Relaxed structures from a DFT study of interstitial H near the interface of amorphous Al2O3 on β-Ga2O3(-201)

They can include metastable forms and reference structures, such as a clean host or a free molecule. Learned potentials proposed many of the starting structures, and made any amorphous part.

A periodic cell (Al48Ga60HO162, charge -1), relaxed in r2SCAN:
271
Lattice="10.5862 0 0 0.3246 10.5813 0 0 0 25.3893" pbc="T T T"
Al 0.479 9.914 0.044
Ga 5.97 8.693 0.107
Ga 3.686 6.658 0.223
Ga 7.839 0.155 0.439
Ga 9.881 2.25 0.357
Ga 1.688 4.243 0.423
O 3.378 4.859 0.804
O 5.455 6.95 0.768
O 0.991 2.674 1.045
O 7.609 9.075 0.99
O 6.181 4.045 1.137
O 0.404 5.507 1.069
O 4.789 9.958 1.104
O 9.6 0.472 1.188
O 6.621 1.451 1.208
O 3.874 1.915 1.228
O 8.395 6.167 1.157
O 8.781 3.448 1.311
O 2.633 7.685 1.304
O 10.526 8.473 1.274
O 1.873 10.404 1.289
Ga 6.448 5.918 2.039
Ga 4.314 3.777 2.099
Ga 8.688 7.998 2.139
Ga 2.108 1.609 2.192
Ga 1.044 7.184 2.249
Ga 3.236 9.283 2.167
Ga 5.113 0.793 2.438
Ga 7.213 2.978 2.43
Ga 9.395 4.913 2.495
Ga 10.852 10.114 2.661
O 2.748 3.232 3.144
O 4.926 5.33 3.12
O 7.11 7.384 3.144
O 3.367 0.376 3.294
O 5.456 2.559 3.319
O 7.646 4.7 3.338
O 9.916 6.674 3.256
O 0.731 1.103 3.408
O 2.065 6.017 3.435
O 4.313 8.204 3.426
O 1.493 8.829 3.429
O 9.238 9.36 3.359
O 8.198 1.91 3.514
O 6.549 10.305 3.534
O 10.475 3.836 3.588
Ga 3.777 6.513 3.957
Ga 6.024 8.597 4.011
Ga 1.603 4.333 4.061
Ga 7.964 0.169 4.176
Ga 9.948 2.102 4.182
H 9.543 0.524 4.673
Ga 3.197 0.53 5.142
Ga 9.756 6.89 5.117
Ga 5.392 2.647 5.183
Ga 7.571 4.767 5.196
Ga 1.419 8.926 5.275
O 4.888 0.975 5.733
O 9.262 5.222 5.737
O 0.857 7.254 5.741
O 3.103 9.434 5.749
O 7.073 3.096 5.777
O 1.501 4.483 5.939
O 3.673 6.609 5.869
O 5.875 8.711 5.907
O 2.067 1.707 5.983
O 4.238 3.839 5.952
O 6.423 5.96 5.955
O 8.628 8.063 5.963
O 7.651 0.257 6.056
O 9.888 2.431 6.06
O 0.321 10.064 6.19
Ga 4.862 5.384 6.937
Ga 4.118 8.356 6.942
Ga 0.518 1.145 7.027
Ga 8.114 2.028 7.033
Ga 2.689 3.251 6.972
Ga 10.29 4.139 6.986
Ga 1.905 6.225 6.957
Ga 7.066 7.492 6.957
Ga 9.233 9.589 7.022
Ga 6.267 10.492 6.974
O 2.525 7.792 7.949
O 9.322 0.782 8.04
O 6.553 1.453 8.045
O 0.945 2.907 8.021
O 3.114 5.03 7.993
O 0.357 5.65 8.018
O 5.282 7.127 7.983
O 7.464 9.214 8.016
O 4.736 9.893 7.996
O 8.734 3.576 8.051
O 3.728 2.206 8.231
O 5.884 4.341 8.236
O 8.083 6.43 8.235
O 1.56 0.096 8.289
O 10.249 8.518 8.287
Ga 3.269 0.513 8.777
Ga 5.41 2.66 8.798
Ga 7.575 4.766 8.812
Ga 9.783 6.831 8.807
Ga 1.376 8.977 8.756
Ga 5.179 7.257 9.843
Ga 9.199 0.919 9.883
Ga 0.799 3.051 9.866
Ga 2.987 5.157 9.856
Ga 7.354 9.364 9.864
O 0.304 1.375 10.447
O 2.496 3.482 10.432
O 6.862 7.69 10.449
O 4.672 5.598 10.455
O 9.034 9.823 10.454
O 3.139 0.649 10.644
O 10.223 4.244 10.648
O 4.015 8.446 10.621
O 1.262 9.096 10.638
O 6.195 10.575 10.627
O 8.043 2.12 10.657
O 5.3 2.783 10.67
O 7.473 4.9 10.687
O 1.832 6.342 10.667
O 9.667 6.985 10.679
Ga 1.363 0.281 11.629
Ga 4.65 9.987 11.63
Ga 6.486 1.534 11.654
Ga 3.541 2.416 11.671
Ga 8.672 3.664 11.668
Ga 5.705 4.535 11.715
Ga 0.266 5.769 11.691
Ga 7.896 6.634 11.719
Ga 2.462 7.879 11.653
Ga 10.094 8.738 11.666
O 10.718 10.285 12.647
O 4.743 1.179 12.725
O 1.997 1.809 12.657
O 6.934 3.305 12.749
O 4.137 3.961 12.685
O 6.33 6.07 12.724
O 8.538 8.175 12.683
O 2.884 9.614 12.672
O 9.121 5.417 12.786
O 0.691 7.538 12.788
O 5.684 8.921 12.847
O 7.521 0.458 12.856
O 9.715 2.592 12.854
O 1.301 4.688 12.867
O 3.463 6.857 12.954
Ga 9.226 0.905 13.35
Ga 0.83 3.005 13.394
Ga 7.373 9.357 13.416
Ga 2.972 5.159 13.459
Ga 5.163 7.277 13.467
Al 2.795 9.741 14.437
Al 4.673 1.218 14.523
Al 6.89 3.388 14.541
Al 9.142 5.5 14.603
Al 0.566 7.648 14.598
O 4.451 10.161 14.947
O 6.299 1.769 15.011
O 8.546 3.882 15.088
O 0.192 5.981 15.121
O 1.3 0.255 15.151
O 9.091 0.989 15.191
O 0.746 2.928 15.227
O 5.67 4.537 15.218
O 2.167 8.244 15.161
O 2.886 5.059 15.27
O 8.017 6.684 15.323
O 5.335 7.38 15.317
O 7.268 9.496 15.26
O 3.53 2.316 15.361
O 9.992 8.761 15.4
Al 6.436 6.079 15.927
Al 1.861 1.724 16.014
Al 7.312 0.679 16.116
Al 4.068 3.904 16.1
Al 9.646 2.739 16.215
Al 5.566 9.06 16.165
Al 10.506 10.362 16.173
Al 1.363 5.16 16.445
Al 8.465 8.3 16.427
Al 2.343 8.316 16.966
O 5.647 0.133 17.062
O 0.112 1.383 17.128
O 7.979 2.26 17.071
O 10.482 4.182 17.188
O 8.728 10.205 17.236
O 1.511 6.787 17.344
O 6.753 8.084 17.339
O 3.951 9.053 17.258
O 2.651 4.172 17.431
O 6.931 5.253 17.401
O 1.042 9.464 17.454
O 2.607 1.041 17.55
O 5.097 3.513 17.667
O 9.316 7.194 17.703
Al 4.095 0.144 17.916
Al 6.978 3.405 18.095
Al 1.078 0.434 18.292
Al 8.216 5.945 18.366
Al 3.812 4.111 18.725
Al 0.334 7.422 18.691
Al 7.803 0.538 18.819
Al 10.224 4.104 18.921
O 8.47 4.254 18.985
Al 6.631 8.274 19.113
O 6.63 1.91 19.166
O 10.714 5.746 19.552
O 2.106 7.905 19.619
O 4.37 0.442 19.662
O 4.177 5.562 19.651
O 7.489 6.811 19.721
O 4.924 8.34 19.701
O 7.551 9.635 19.705
O 9.157 0.689 19.882
O 0.473 2.871 19.856
O 10.302 8.584 19.921
O 1.176 0.168 19.959
O 3.489 2.935 20.001
Al 3.611 7.175 20.109
Al 5.218 2.063 20.274
Al 1.944 3.064 20.827
Al 4.415 9.711 20.793
Al 10.534 1.27 20.911
Al 1.233 9.099 20.858
Al 9.061 9.605 20.875
O 5.819 3.719 20.954
Al 5.037 5.298 21.331
Al 0.332 5.82 21.304
Al 7.994 6.501 21.397
O 1.673 4.66 21.663
O 9.244 5.237 21.815
O 4.093 6.86 21.791
O 2.921 9.424 21.767
O 8.651 8.036 21.93
O 10.606 10.235 21.917
O 5.402 1.472 21.965
O 1.576 1.818 21.959
O 0.909 7.325 21.997
O 6.412 6.237 22.066
O 5.561 9.309 22.062
O 9.503 2.205 22.23
O 8.152 10.558 22.31
Al 6.166 0.066 22.737
Al 5.616 3.132 22.757
O 4.299 4.408 22.752
Al 5.488 7.642 22.822
Al 8.905 3.736 22.887
Al 9.268 0.642 23.229
Al 2.659 4.76 23.167
O 7.206 3.698 23.478
Al 3.107 9.413 23.562
Al 1.743 1.715 23.689
Al 0.976 7.365 23.736
Al 8.631 8.283 23.689
O 6.918 7.955 23.978
O 3.065 0.531 24.101
O 2.079 3.405 24.136
O 2.198 6.132 24.207
O 9.865 7.027 24.235
O 4.272 8.16 24.176
O 1.533 8.944 24.25
O 0.243 1.016 24.357
O 5.279 2.421 24.394
O 9.788 4.168 24.366
O 9.426 9.72 24.4
O 6.184 10.49 24.477
O 8.272 1.66 24.667
Al 6.83 2.88 25.141
Al 4.507 0.975 25.154
Al 9.581 5.642 25.305

A periodic cell (Al48Ga60HO162, charge -1), relaxed in r2SCAN:
271
Lattice="10.5862 0 0 0.3246 10.5813 0 0 0 25.3893" pbc="T T T"
Al 0.451 9.918 0.013
Ga 3.707 6.715 0.137
Ga 6.006 8.675 0.146
Ga 9.818 2.265 0.291
Ga 7.843 0.127 0.433
O 3.561 4.897 0.488
Ga 1.824 4.126 0.66
O 5.486 6.972 0.795
O 0.911 2.519 0.929
O 7.634 9.06 1.047
O 6.25 4.015 1.12
O 0.456 5.459 1.101
O 4.782 9.909 1.113
O 9.595 0.436 1.162
O 3.942 1.844 1.174
O 8.439 6.128 1.182
O 6.683 1.432 1.27
O 2.643 7.656 1.306
O 10.513 8.462 1.318
O 1.866 10.389 1.295
O 8.831 3.381 1.442
Ga 4.418 3.839 1.87
Ga 6.497 5.924 2.028
Ga 2.069 1.578 2.101
Ga 8.736 8.011 2.195
Ga 3.234 9.252 2.166
Ga 1.076 7.143 2.271
Ga 5.074 0.811 2.407
O 2.586 3.514 2.366
Ga 7.286 2.901 2.492
Ga 9.435 4.924 2.511
Ga 10.865 10.108 2.623
O 4.94 5.325 3.063
O 7.151 7.376 3.178
O 3.308 0.458 3.286
O 5.479 2.561 3.313
O 9.921 6.71 3.281
O 7.68 4.648 3.364
O 4.301 8.197 3.44
O 1.507 8.829 3.416
O 0.665 1.088 3.465
O 2.086 6.001 3.497
O 9.281 9.454 3.463
O 6.466 10.274 3.507
O 8.351 1.773 3.614
O 10.588 3.923 3.601
Ga 3.798 6.49 3.966
Ga 6.003 8.553 4.021
Ga 1.801 4.232 4.062
Ga 7.811 0.109 4.159
Ga 10.048 2.267 4.166
H 2.72 3.07 4.546
Ga 3.173 0.559 5.152
Ga 5.366 2.678 5.179
Ga 7.565 4.783 5.217
Ga 9.775 6.881 5.151
Ga 1.385 8.97 5.258
O 4.889 0.982 5.705
O 7.075 3.092 5.742
O 3.075 9.451 5.742
O 9.262 5.22 5.754
O 0.847 7.31 5.786
O 3.691 6.621 5.882
O 5.873 8.73 5.906
O 7.687 0.268 6.002
O 9.877 2.389 6.016
O 6.418 5.978 5.963
O 8.617 8.061 5.962
O 10.792 10.175 6.003
O 2.069 1.644 6.127
O 4.289 3.851 6.061
O 1.45 4.546 6.056
Ga 4.096 8.365 6.934
Ga 0.482 1.133 7.05
Ga 8.109 2.049 7.008
Ga 2.664 3.28 6.984
Ga 10.314 4.17 7.013
Ga 4.866 5.413 6.991
Ga 1.886 6.232 6.991
Ga 7.059 7.506 6.966
Ga 9.231 9.596 6.993
Ga 6.246 10.508 6.968
O 9.302 0.787 8.027
O 6.542 1.468 8.004
O 0.896 2.902 8.048
O 8.735 3.587 8.023
O 3.123 5.058 8.035
O 5.285 7.154 7.994
O 2.532 7.792 7.97
O 7.455 9.249 8.001
O 4.707 9.915 7.978
O 0.337 5.687 8.087
O 8.072 6.451 8.247
O 1.515 0.061 8.29
O 3.707 2.226 8.258
O 5.906 4.356 8.267
O 10.256 8.55 8.257
Ga 3.225 0.529 8.758
Ga 5.4 2.672 8.79
Ga 7.596 4.775 8.826
Ga 9.762 6.877 8.825
Ga 1.381 8.949 8.8
Ga 9.19 0.922 9.879
Ga 0.78 3.06 9.887
Ga 2.976 5.168 9.884
Ga 5.17 7.268 9.856
Ga 7.345 9.377 9.858
O 9.027 9.825 10.447
O 0.291 1.375 10.453
O 2.478 3.492 10.45
O 4.666 5.611 10.474
O 6.855 7.705 10.45
O 5.858 0.003 10.618
O 3.116 0.65 10.637
O 8.034 2.129 10.648
O 3.998 8.451 10.628
O 5.294 2.788 10.668
O 10.207 4.253 10.665
O 7.475 4.911 10.698
O 1.821 6.353 10.692
O 9.654 7.008 10.694
O 1.245 9.091 10.663
Ga 1.35 0.287 11.64
Ga 6.475 1.54 11.648
Ga 4.635 9.996 11.624
Ga 3.53 2.419 11.67
Ga 8.661 3.67 11.681
Ga 5.697 4.54 11.72
Ga 0.253 5.779 11.706
Ga 7.886 6.645 11.729
Ga 2.451 7.884 11.681
Ga 10.078 8.746 11.687
O 4.729 1.18 12.722
O 1.986 1.813 12.662
O 4.13 3.962 12.689
O 6.323 6.076 12.73
O 8.521 8.186 12.694
O 2.87 9.619 12.681
O 10.703 10.293 12.655
O 6.926 3.309 12.753
O 9.112 5.427 12.796
O 0.677 7.541 12.808
O 5.669 8.927 12.844
O 7.509 0.465 12.851
O 9.705 2.595 12.861
O 1.292 4.692 12.878
O 3.454 6.859 12.97
Ga 9.211 0.911 13.359
Ga 0.821 3.009 13.404
Ga 7.354 9.368 13.42
Ga 2.966 5.158 13.468
Ga 5.155 7.283 13.473
Al 2.782 9.741 14.449
Al 4.659 1.218 14.522
Al 6.876 3.388 14.547
Al 9.129 5.499 14.612
Al 0.557 7.643 14.616
O 6.285 1.767 15.011
O 4.441 10.161 14.951
O 8.533 3.88 15.094
O 10.765 5.975 15.131
O 1.286 0.259 15.153
O 9.077 0.989 15.197
O 0.735 2.933 15.236
O 5.657 4.536 15.224
O 2.157 8.244 15.173
O 2.877 5.058 15.279
O 8.004 6.682 15.33
O 5.325 7.38 15.322
O 7.254 9.499 15.262
O 3.518 2.315 15.362
O 9.98 8.757 15.41
Al 6.423 6.078 15.935
Al 1.849 1.726 16.021
Al 7.297 0.677 16.121
Al 4.055 3.9 16.108
Al 9.632 2.737 16.225
Al 5.555 9.059 16.169
Al 10.494 10.36 16.181
Al 1.348 5.149 16.45
Al 8.454 8.294 16.433
Al 2.332 8.311 16.981
O 5.636 0.13 17.067
O 0.1 1.383 17.134
O 7.963 2.256 17.077
O 10.464 4.176 17.2
O 8.716 10.201 17.238
O 1.495 6.778 17.345
O 6.743 8.078 17.34
O 3.942 9.05 17.262
O 2.632 4.157 17.433
O 6.918 5.243 17.405
O 1.035 9.468 17.452
O 2.598 1.039 17.553
O 5.079 3.507 17.676
O 9.304 7.177 17.706
Al 4.083 0.14 17.92
Al 6.961 3.398 18.104
Al 1.068 0.432 18.296
Al 8.203 5.932 18.369
Al 3.788 4.098 18.733
Al 0.32 7.401 18.695
Al 7.793 0.536 18.82
Al 10.214 4.092 18.935
O 8.457 4.246 18.996
Al 6.622 8.265 19.115
O 6.614 1.902 19.172
O 10.711 5.731 19.567
O 2.099 7.9 19.606
O 4.357 0.434 19.666
O 4.15 5.552 19.656
O 7.475 6.799 19.723
O 4.917 8.337 19.7
O 7.541 9.627 19.703
O 9.152 0.687 19.875
O 0.47 2.87 19.877
O 10.286 8.579 19.9
O 1.17 0.161 19.96
O 3.467 2.925 20.012
Al 3.603 7.171 20.108
Al 5.199 2.054 20.276
Al 1.216 9.081 20.846
Al 4.406 9.703 20.796
Al 10.532 1.264 20.908
Al 1.935 3.069 20.867
Al 9.051 9.591 20.861
O 5.799 3.71 20.952
Al 5.008 5.286 21.342
Al 0.333 5.8 21.32
Al 7.982 6.477 21.396
O 1.657 4.645 21.726
O 9.238 5.221 21.833
O 4.101 6.866 21.784
O 2.908 9.405 21.759
O 8.635 8.015 21.927
O 10.589 10.211 21.9
O 5.388 1.456 21.966
O 1.562 1.807 21.979
O 0.872 7.343 21.965
O 6.404 6.215 22.077
O 5.548 9.303 22.075
O 9.487 2.19 22.229
O 8.142 10.548 22.293
Al 6.164 0.055 22.737
O 4.267 4.385 22.748
Al 5.591 3.122 22.751
Al 5.487 7.63 22.82
Al 8.879 3.716 22.886
Al 9.266 0.607 23.2
Al 2.643 4.727 23.268
O 7.18 3.677 23.465
Al 3.084 9.391 23.548
Al 1.716 1.707 23.715
Al 0.962 7.366 23.703
Al 8.623 8.24 23.685
O 6.912 7.941 23.991
O 3.049 0.501 24.093
O 2.181 6.185 24.148
O 2.068 3.368 24.214
O 9.867 6.995 24.238
O 4.262 8.146 24.173
O 0.212 0.948 24.303
O 1.513 8.936 24.252
O 5.279 2.384 24.385
O 9.707 4.105 24.414
O 9.392 9.688 24.391
O 6.212 10.469 24.495
O 8.245 1.647 24.664
Al 4.499 0.927 25.109
Al 6.82 2.854 25.125
Al 9.642 5.612 25.323

A periodic cell (Al48Ga60HO162, charge -1), relaxed in r2SCAN:
271
Lattice="10.5862 0 0 0.3246 10.5813 0 0 0 25.3893" pbc="T T T"
Al 0.447 9.925 0.016
Ga 5.973 8.676 0.126
Ga 3.693 6.65 0.218
Ga 7.81 0.144 0.395
Ga 9.879 2.235 0.373
Ga 1.692 4.251 0.416
O 3.388 4.851 0.8
O 5.462 6.932 0.77
O 1.004 2.675 1.025
O 7.61 9.07 1.021
O 9.571 0.45 1.144
O 0.408 5.526 1.059
O 4.772 9.948 1.061
O 6.647 1.437 1.249
O 3.884 1.926 1.211
O 6.209 4.021 1.158
O 8.39 6.132 1.163
O 2.618 7.692 1.25
O 10.472 8.485 1.275
O 1.843 10.422 1.28
O 8.817 3.384 1.414
Ga 6.453 5.889 2.036
Ga 4.335 3.76 2.089
Ga 2.087 1.604 2.195
Ga 1.048 7.186 2.236
Ga 8.696 8.033 2.191
Ga 3.209 9.274 2.158
Ga 5.07 0.787 2.418
Ga 7.258 2.901 2.483
Ga 9.375 4.963 2.485
Ga 10.856 10.105 2.61
O 2.756 3.208 3.148
O 4.933 5.312 3.123
O 3.357 0.376 3.231
O 7.118 7.369 3.151
O 0.519 1.19 3.292
O 5.497 2.521 3.333
O 9.896 6.724 3.26
O 1.482 8.764 3.34
O 7.664 4.638 3.364
O 2.087 6.016 3.417
O 4.297 8.175 3.409
O 9.272 9.457 3.45
O 6.471 10.244 3.499
O 8.293 1.774 3.61
O 10.518 3.961 3.574
Ga 3.781 6.496 3.982
Ga 5.984 8.538 4.038
Ga 9.974 2.301 4.14
Ga 1.665 4.353 4.078
Ga 7.801 0.096 4.168
H 1.524 0.046 4.655
Ga 3.052 0.429 5.144
Ga 9.823 6.909 5.143
Ga 5.351 2.584 5.202
Ga 7.577 4.753 5.218
Ga 1.47 9.095 5.219
O 4.814 0.906 5.705
O 9.281 5.228 5.728
O 0.908 7.368 5.736
O 7.053 3.07 5.753
O 1.491 4.509 5.939
O 3.686 6.539 5.887
O 5.927 8.69 5.921
O 3.212 9.279 5.859
O 7.667 0.263 6.004
O 9.864 2.399 5.992
O 4.237 3.81 5.959
O 6.43 5.943 5.965
O 8.641 8.043 5.967
O 2.08 1.763 6.06
O 10.742 10.151 6.082
Ga 4.868 5.345 6.936
Ga 1.913 6.258 6.933
Ga 6.231 10.473 6.95
Ga 0.502 1.138 6.993
Ga 8.097 2.025 7.016
Ga 2.687 3.266 7.011
Ga 10.295 4.152 6.987
Ga 7.092 7.474 6.952
Ga 9.222 9.58 7.026
Ga 4.146 8.302 7.06
O 9.3 0.812 8.036
O 6.532 1.438 8.002
O 0.89 2.921 8.024
O 8.72 3.586 8.005
O 3.107 5.004 7.997
O 0.359 5.675 7.998
O 5.312 7.094 8.009
O 7.48 9.229 8.003
O 2.556 7.715 8.062
O 4.775 9.868 8.075
O 1.553 0.054 8.239
O 5.89 4.318 8.24
O 8.091 6.428 8.245
O 3.722 2.196 8.264
O 10.267 8.525 8.28
Ga 3.255 0.496 8.763
Ga 5.41 2.637 8.804
Ga 7.576 4.764 8.812
Ga 9.791 6.842 8.808
Ga 1.395 8.945 8.774
Ga 9.195 0.922 9.876
Ga 0.783 3.051 9.868
Ga 2.974 5.159 9.852
Ga 5.183 7.247 9.87
Ga 7.348 9.374 9.852
O 0.305 1.366 10.438
O 2.48 3.484 10.436
O 6.866 7.699 10.45
O 9.031 9.825 10.449
O 4.662 5.589 10.46
O 3.124 0.639 10.639
O 10.209 4.248 10.646
O 4.016 8.436 10.64
O 1.26 9.093 10.648
O 6.197 10.578 10.634
O 8.036 2.124 10.65
O 5.299 2.778 10.674
O 7.468 4.901 10.686
O 1.826 6.335 10.685
O 9.666 6.989 10.68
Ga 1.36 0.278 11.629
Ga 4.645 9.988 11.628
Ga 6.483 1.533 11.658
Ga 3.532 2.412 11.663
Ga 8.664 3.666 11.669
Ga 5.697 4.531 11.716
Ga 0.259 5.769 11.696
Ga 7.894 6.638 11.718
Ga 2.457 7.875 11.665
Ga 10.089 8.741 11.666
O 10.714 10.285 12.649
O 4.735 1.177 12.724
O 1.992 1.806 12.658
O 4.131 3.953 12.687
O 6.324 6.072 12.719
O 8.535 8.176 12.686
O 2.879 9.612 12.678
O 6.931 3.306 12.751
O 9.114 5.418 12.788
O 0.685 7.538 12.794
O 7.517 0.461 12.86
O 9.71 2.591 12.852
O 1.292 4.686 12.874
O 5.679 8.922 12.851
O 3.458 6.853 12.964
Ga 9.223 0.905 13.351
Ga 0.825 3.001 13.394
Ga 7.369 9.358 13.414
Ga 2.967 5.154 13.457
Ga 5.158 7.277 13.469
Al 2.79 9.74 14.441
Al 4.666 1.218 14.521
Al 6.884 3.389 14.542
Al 9.137 5.5 14.604
Al 0.562 7.648 14.601
O 6.292 1.769 15.012
O 4.446 10.162 14.953
O 8.54 3.88 15.091
O 0.186 5.981 15.125
O 1.294 0.253 15.154
O 9.086 0.991 15.191
O 0.74 2.925 15.227
O 5.664 4.538 15.217
O 2.163 8.243 15.165
O 2.88 5.056 15.271
O 8.011 6.684 15.323
O 5.33 7.38 15.319
O 7.263 9.497 15.259
O 3.524 2.315 15.362
O 9.987 8.761 15.4
Al 6.43 6.079 15.927
Al 1.856 1.723 16.015
Al 7.307 0.677 16.112
Al 4.062 3.904 16.099
Al 9.642 2.736 16.215
Al 5.561 9.061 16.165
Al 10.501 10.361 16.174
Al 1.358 5.16 16.444
Al 8.46 8.302 16.425
Al 2.34 8.315 16.968
O 5.645 0.132 17.066
O 0.108 1.381 17.129
O 7.975 2.254 17.077
O 10.476 4.181 17.187
O 8.725 10.204 17.232
O 1.507 6.786 17.346
O 6.748 8.084 17.338
O 3.948 9.052 17.262
O 2.645 4.173 17.433
O 6.927 5.252 17.4
O 1.037 9.461 17.456
O 2.604 1.04 17.55
O 5.092 3.515 17.666
O 9.311 7.196 17.701
Al 4.092 0.144 17.918
Al 6.973 3.406 18.095
Al 1.074 0.432 18.29
Al 8.211 5.946 18.363
Al 3.809 4.116 18.723
Al 0.327 7.426 18.687
Al 7.799 0.548 18.81
Al 10.218 4.106 18.919
O 8.464 4.256 18.986
Al 6.628 8.278 19.111
O 6.623 1.915 19.169
O 4.177 5.566 19.65
O 10.703 5.749 19.551
O 2.103 7.908 19.619
O 4.365 0.445 19.666
O 7.483 6.812 19.718
O 4.924 8.345 19.708
O 7.548 9.641 19.698
O 9.156 0.696 19.872
O 0.47 2.873 19.852
O 10.298 8.588 19.919
O 1.175 0.171 19.957
O 3.487 2.939 20
Al 3.609 7.179 20.108
Al 5.213 2.067 20.277
Al 1.94 3.066 20.821
Al 4.411 9.715 20.798
Al 10.531 1.277 20.902
Al 1.229 9.103 20.853
Al 9.056 9.615 20.864
O 5.817 3.723 20.958
Al 5.035 5.301 21.331
Al 0.327 5.822 21.3
Al 7.989 6.502 21.393
O 1.67 4.663 21.654
O 9.241 5.243 21.826
O 4.089 6.861 21.79
O 2.915 9.423 21.768
O 8.639 8.042 21.922
O 10.599 10.243 21.91
O 5.391 1.478 21.97
O 1.572 1.82 21.953
O 0.902 7.327 21.993
O 6.409 6.243 22.067
O 5.553 9.319 22.075
O 9.499 2.219 22.225
O 8.146 10.578 22.288
Al 6.167 0.076 22.736
Al 5.612 3.137 22.761
O 4.296 4.413 22.755
Al 5.483 7.646 22.824
Al 8.894 3.741 22.899
Al 9.259 0.656 23.212
Al 2.654 4.762 23.157
O 7.194 3.712 23.484
Al 3.101 9.408 23.563
Al 1.738 1.717 23.682
Al 0.976 7.365 23.731
Al 8.623 8.28 23.677
O 6.914 7.957 23.986
O 3.064 0.53 24.092
O 2.07 3.408 24.125
O 2.188 6.126 24.199
O 9.861 7.034 24.228
O 4.268 8.153 24.173
O 1.518 8.949 24.245
O 0.234 1.017 24.341
O 5.28 2.417 24.399
O 9.755 4.163 24.398
O 9.401 9.726 24.373
O 6.228 10.505 24.489
O 8.262 1.681 24.664
Al 4.502 0.965 25.145
Al 6.824 2.883 25.15
Al 9.586 5.659 25.302
